According to revPBE, ordered LiTa$_{0.5}$Nb$_{0.5}$O$_3$ (R$\bar{3}$, No. 148) (+1% uniaxial strain along [11-20], other dimensions held) (remark: doubtful) has a hole effective mass (harmonic mean over directions) of 1.786 m₀.
According to LDA, YCuS$_2$O$_8$ (Amm2, No. 38) (remark: doubtful) has a hole effective mass (harmonic mean over directions) of 2.748 m₀.
According to GLLB-SC, a free-standing 2D crystal of Sn$_3$S$_4$Se$_2$ (+1% biaxial strain in its plane) has a hole effective mass (harmonic mean over directions) of 0.526 m₀.
According to LDA, 15R-zinc sulphide (-3% biaxial strain in the (0001) plane, other dimensions held) has a hole effective mass (harmonic mean over directions) of 0.387 m₀. Experimentally, unstrained ZnS (phase not stated) has a hole mass of 0.57 m_e (average weighted mass).
At the GGA-PBE level, ordered CdS$_{0.2}$Se$_{0.8}$ (R3m, No. 160) (+1% biaxial strain in the (001) plane) shows a hole effective mass (harmonic mean over directions) of 0.181 m₀.
According to GGA-PBEsol, double perovskite MgLa$_2$TiO$_6$ (remark: doubtful) has a hole effective mass (harmonic mean over directions) of 1.278 m₀.
According to rev-vdW-DF2, ordered GaTe$_{0.25}$Se$_{0.5}$S$_{0.25}$ (Cm, No. 8) (+1.2% biaxial strain in the (001) plane) has a hole effective mass (harmonic mean over directions) of 0.307 m₀, a strain energy of 1.405 meV/atom and a half-trace of the in-plane stress tensor (compression negative) of 0.877 GPa.
According to rev-vdW-DF2, ordered Ga$_{0.75}$Al$_{0.25}$As (I$\bar{4}$2m, No. 121) (+3% uniaxial strain along [100]) has a hole effective mass (harmonic mean over directions) of 0.084 m₀.
At the GGA-PBE level, Ba$_3$Ti$_2$SnO$_9$ (Cmmm, No. 65) (+2% biaxial strain in the (001) plane) shows a hole effective mass (harmonic mean over directions) of 1.243 m₀, a strain energy of 9.015 meV/atom and a half-trace of the in-plane stress tensor (compression negative) of 5.318 GPa.
At the GFN1-xTB (tight binding) level, B3P2As (I-4m2) (-0.5% uniaxial strain along [100]) shows a hole effective mass (harmonic mean over directions) of 0.222 m₀, a strain energy of 0.316 meV/atom and a uniaxial stress σ (positive in tension) of -1.650 GPa.
At the GGA-PBEsol level, nickel(II) oxide (NiO) (R$\bar{3}$m, No. 166) (-2% uniaxial strain along [11-20]) (remark: doubtful) shows a hole effective mass (harmonic mean over directions) of 0.806 m₀. Experiment gives unstrained NiO (rocksalt, Fm-3m) a hole mass of 6 m_e.
According to LDA, ordered Cd$_{0.2}$Zn$_{0.8}$S (R3m, No. 160) (-1% uniaxial strain along [0001]) has a hole effective mass (harmonic mean over directions) of 0.522 m₀.
At the GGA-PBEsol level, cubic rubidium cadmium fluoride (Pm$\bar{3}$m, No. 221) (remark: doubtful) shows a hole effective mass (harmonic mean over directions) of 0.909 m₀.
At the r²SCAN level, Ca$_3$BN$_2$Br$_3$ (R32, No. 155) shows a hole effective mass (harmonic mean over directions) of 3.077 m₀.
At the GGA-PBE level, Cd2ZnTe3 (Cm) (-0.5% uniaxial strain along [001]) shows a hole effective mass (harmonic mean over directions) of 0.168 m₀, a strain energy of 0.156 meV/atom and a uniaxial stress σ (positive in tension) of -0.216 GPa.
According to AM05, titanium orthosilicate (TiSiO$_4$) (I4$_1$md, No. 109) has a hole effective mass (harmonic mean over directions) of 1.566 m₀.
According to GGA-PBEsol, ScLuO$_3$ (P2$_1$/m, No. 11) (remark: doubtful) has a hole effective mass (harmonic mean over directions) of 0.848 m₀.
At the GGA-PBEsol level, Al$_3$NP$_2$ (I$\bar{4}$m2, No. 119) (remark: doubtful) shows a hole effective mass (harmonic mean over directions) of 0.360 m₀.
At the r²SCAN level, ordered Mg$_{0.75}$Zn$_{0.25}$S (C2/m, No. 12) (+2.4% biaxial strain in the (010) plane) shows a hole effective mass (harmonic mean over directions) of 0.687 m₀, a strain energy of 10.43 meV/atom and a half-trace of the in-plane stress tensor (compression negative) of 3.991 GPa.
According to GGA-PBEsol, ordered Ga$_{0.5}$Al$_{0.5}$P (P3m1, No. 156) (-2.4% biaxial strain in the (11-20) plane) has a hole effective mass (harmonic mean over directions) of 0.332 m₀.
According to GGA-PBEsol, a sheet of WMoSe3Te (+1.5% uniaxial strain in its plane, at right angles to a shortest lattice vector) has a hole effective mass (harmonic mean over directions) of 0.570 m₀, a strain energy of 2.355 meV/atom and a uniaxial membrane stress (negative in compression) of 1.590 N/m.
At the LAK level, CdV2O6 (C2/m) (on the lattice of ZnV2O6) (remark: doubtful) shows a hole effective mass (harmonic mean over directions) of 2.503 m₀.
At the RPBE level, ordered Ta$_{1.5}$Nb$_{0.5}$O$_5$ (Cm, No. 8) (remark: doubtful) shows a hole effective mass (harmonic mean over directions) of 2.117 m₀.
At the GFN1-xTB (tight binding) level, ordered W$_{0.25}$Mo$_{0.75}$S$_2$ (P$\bar{6}$m2, No. 187) (+1.5% uniaxial strain along [11-20]) shows a hole effective mass (harmonic mean over directions) of 1.001 m₀.
At the LAK level, ordered Hf$_{0.5}$Ti$_{0.5}$O$_2$ (Pnc2, No. 30) shows a hole effective mass (harmonic mean over directions) of 1.633 m₀.
At the PBEsol+U level, HfGe$_3$O$_8$ (P2/m, No. 10) shows a hole effective mass (harmonic mean over directions) of 1.518 m₀.
At the LDA level, SnGeSSe (Pm) (+3% biaxial strain in the (001) plane, other dimensions held) (remark: doubtful) shows a hole effective mass (harmonic mean over directions) of 0.420 m₀.
According to GGA-PBE, Cu$_3$In$_2$AlO$_6$ (C2/m, No. 12) (+3% uniaxial strain along [001]) (remark: doubtful) has a hole effective mass (harmonic mean over directions) of 1.931 m₀.
According to GGA-PBE, cubic BaTiO3 (Pm-3m) (+1.5% uniaxial strain along [001]) has a hole effective mass (harmonic mean over directions) of 1.144 m₀, a strain energy of 1.980 meV/atom and a uniaxial stress σ (positive in tension) of 3.140 GPa.
According to vdW-DF-cx, magnesium tin nitride (MgSnN$_2$) (I$\bar{4}$2d, No. 122) has a hole effective mass (harmonic mean over directions) of 0.340 m₀.
According to r²SCAN, ordered Mg$_{0.5}$Zn$_{0.5}$Sc$_2$O$_4$ (F$\bar{4}$3m, No. 216) (-2.4% uniaxial strain along [001]) has a hole effective mass (harmonic mean over directions) of 1.317 m₀, a strain energy of 3.523 meV/atom and a uniaxial stress σ (positive in tension) of -3.706 GPa.
According to GGA-PBE, Cd$_7$S$_3$Se$_2$Te$_2$ (Imm2, No. 44) has a hole effective mass (harmonic mean over directions) of 0.158 m₀.